Simulation summary

Ti3NiAl2C (space group Fd-3m) / r²SCAN / 2p orbital population per C atom (occupied states): 3.4 / C 2p-band center vs. E$_F$ (occupied states): -3.31 eV
NbWCo (space group Fddd) / r²SCAN / PDOS(E$_F$) of niobium 4d orbitals per eV per atom of Nb: 1.11 / PDOS(E$_F$) of tungsten 5d orbitals per eV per atom of W: 0.79 / PDOS(E$_F$) of cobalt 3d orbitals per eV per atom of Co: 0.82
Au4InSn2Bi (space group I4/mmm) / r²SCAN / E$_{form}$: -0.09 eV per atom
Sc$_5$Ge$_2$Te$_2$ (space group Cmce) / r²SCAN / unscreened plasma frequency: 1.82 eV / rms band velocity at the Fermi level: 2.05 ×10⁵ m/s / electrical resistivity times electron MFP: 33.0 ×10⁻¹⁶ Ω m² / minimum plasma frequency: 1.79 eV / ω$_p$,max: 1.86 eV / ρ$_{0λ}$ along the best axis: 32.0 ×10⁻¹⁶ Ω m²
C$_{12}$H$_8$BrFO (space group Cc) / r2SCAN+rVV10 / m$_h$* at 9° from [10$\bar{1}$]: 3.7 m_e / b-axis hole effective mass: 4.5 m_e / m$_h$* at 3° from [101]: 44 m_e
SiO$_2$ (space group I4/mcm) / r²SCAN / E$_{form}$: -3.00 eV per atom [expt.: SiO2 (alpha, P3121): formation enthalpy = -910.94 kJ/mol (298 K)]
C (space group R$\bar{3}$m) / r2SCAN+rVV10 / 2p orbital population per C atom (occupied states): 2.9 / C 2p-band center vs. E$_F$ (occupied states): -7.13 eV
Mg$_2$Pd$_4$BiSb (space group R$\bar{3}$m) / r²SCAN / calculated SOC-corrected band gap: 0.00 eV
YScIn$_2$ (space group Cmmm) / r²SCAN / E$_{form}$: -0.55 eV per atom
Li$_2$CuPdCl$_6$ (space group P1) / r²SCAN / VB1–VB2 splitting in the spin channel of the VBM: 0.10 eV
C5H5ClCuN2O3 (space group C2/c) / r2SCAN+rVV10 / average spin moment per Cu atom including induced moments: 1 Bohr magnetons
Ca$_2$YBiO$_6$ (space group R$\bar{3}$) / r²SCAN / principal EFG component V$_{zz}$ at the Bi site: -8.08 ×10²¹ V/m² / η$_Q$(Bi): 0.00 / abs(C$_Q$) for Bi: 82.4 MHz / highest Bi NQR frequency: 13.7 MHz / principal EFG component V$_{zz}$ at the O site: 8.47 ×10²¹ V/m² / η$_Q$(O): 0.21
MgInAlO$_4$ (space group P4$_1$22) / r²SCAN / average Bader volume of Mg: 5.4 Å3 / average Bader volume of In: 11.3 Å3 / average Bader volume of Al: 3.2 Å3 / average Bader volume of O: 14.3 Å3
Co$_9$Ge$_4$B$_2$ (space group I$\bar{4}$2m) / r²SCAN / mean atomic volume: 10.7 A^3/atom
Sr$_3$Fe$_2$PtO$_9$ (space group P$\bar{3}$m1) / r2SCAN+U / perceptual lightness L*: 56 / a* (CIELAB colour): 5 / b* (CIELAB color): 13 / chroma (C*$_{ab}$): 14
Cu$_2$HgO (space group I4$_1$/amd) / r2SCAN with spin–orbit coupling / spin splitting of the valence band: 0.00 meV / linear spin-splitting coefficient for holes: 0.00 eV Å / conduction-band spin splitting Δ$_c$: 0.00 meV / linear spin-splitting coefficient of the conduction band: 0.00 eV Å
Mn3Pd12Ge (space group P4/mmm) / r²SCAN / elastic constant C$_{11}$: 200 GPa / elastic constant C$_{12}$: 149 GPa / elastic constant C$_{13}$: 147 GPa / elastic constant C$_{33}$: 199 GPa / elastic constant C$_{44}$: 77.5 GPa / elastic constant C$_{66}$: 79.4 GPa
CaPt$_4$Au (space group F$\bar{4}$3m), 197Au Mössbauer spectroscopy / r²SCAN / quadrupolar splitting for Au: 0.00 mm/s
NH$_6$AsO$_4$ (space group I$\bar{4}$2d) / r²SCAN / energy spacing of the two uppermost valence bands: 0.00 eV
Ca6Pt2Au (space group Immm) / r²SCAN / real part ε$_1$ of the complex permittivity for 633 nm light: -11 / Im(ε) at 633 nm: 17
AcAu$_3$Sc$_4$O$_{12}$ (space group Im$\bar{3}$) / r²SCAN / η$_Q$(O): 0.18 / abs(C$_Q$) for O: 7.34 MHz / highest O NQR frequency: 2.19 MHz
LaSi$_2$ (space group C2/m) / r²SCAN / mean interband ε″ (800–2500 nm): 37
Li2MnAlO4 (space group P21/c) / r2SCAN+U / nearest-neighbour Al–O distance: 1.77 Å / nearest-neighbour Mn–O distance: 1.87 Å / nearest-neighbour Li–O distance: 1.96 Å
VWMo (space group Amm2) / r²SCAN / E$_{form}$: -0.11 eV per atom
Li$_2$MgHfO$_4$ (space group I$\bar{4}$m2) / r²SCAN / cohesive energy per atom with spin-orbit coupling (SOC): 5.77 eV per atom
Cs$_3$BS$_3$ (space group P2$_1$/c) / r2SCAN+rVV10 / elastic constant C$_{44}$: 9.1 GPa / elastic constant C$_{55}$: 8.8 GPa / elastic constant C$_{66}$: 9.1 GPa / elastic constant C$_{15}$: 2.4 GPa / elastic constant C$_{25}$: 5.3 GPa / elastic constant C$_{35}$: -0.4 GPa
Ti$_2$CSb (space group P6$_3$/mmc) / r²SCAN (remark: metallic, and in good metals electrons carry most of the heat) / K/G: 2.72 / v$_l$: 5.84 km s⁻¹ / speed of sound (transverse waves): 2.90 km s⁻¹ / mean acoustic wave velocity: 3.25 km s⁻¹ / θ$_D$: 393 K / minimum phonon thermal conductivity: 1.1 W/m-K
Sc3CuIn3Si2 (space group P-62m) / r²SCAN / mean atomic volume: 19.2 A^3/atom
BaPd5Ge2 (space group Immm) / r²SCAN / elastic shear modulus: 38.2 GPa / Young modulus: 101 GPa / negative ratio of transverse to axial strain: 0.32 / volumetric mass density: 9.07 g/cm³ / bulk modulus: 94.3 GPa / universal elastic anisotropy (A$_U$): 0.51
ZnMnIn$_4$Se$_8$ (space group P$\bar{4}$) / r2SCAN+rVV10 / net magnetic moment μ: 0.00 μB/atom
cubic Sr₂FeSnO₆ (space group #225) / r2SCAN+U / ħω_p (intraband, unscreened): 1.97 eV / fraction of incident sunlight absorbed by an opaque specimen: 74 % / visible light transmission (VLT) through a 10 nm film: 87 % / mean interband ε″ (800–2500 nm): 7.9
Ca3GeSi2O9 (space group P-1) / HSE06 / calculated direct gap E$_g$^dir: 6.41 eV / calculated SOC-corrected band gap: 6.26 eV